DFT results

Calculations on the (11-20) surface of BeZn2Te3 in P3m1 (8.4 Å film) with SCAN yield an IP of 5.47 eV.